Computed values

* SrAu2B2 [Fddd]: PET-OMat-S (machine-learned potential) (remark: doubtful: it relaxed to a cell whose proportions differ from the given one's by over 8%; without LO-TO splitting) highest-frequency Γ mode without LO–TO splitting 494 1/cm